First-principles data

| Compound | Symmetry | Case | Theory | Result |
|---|---|---|---|---|
| Ba$_2$MnTeSe$_2$ | Pnma | T = 300 K | r2SCAN+rVV10 | median free path ℓ of the phonons that carry heat 23 nm; median v$_g$ of heat-carrying phonons 1.7 km s⁻¹; median τ$_{ph}$ (heat carriers) 14 ps |
| Mg15ZnO16 | P4/mmm | holes | r2SCAN with spin–orbit coupling | absolute Seebeck coefficient S(T = 600 K) at doping level N = 1e+18 cm⁻³ 731 uV/K; absolute Seebeck coefficient S(T = 600 K) at doping level N = 1e+19 cm⁻³ 532 uV/K; absolute Seebeck coefficient S(T = 600 K) at doping level N = 1e+20 cm⁻³ 336 uV/K; absolute Seebeck coefficient S(T = 600 K) at doping level N = 1e+21 cm⁻³ 155 uV/K |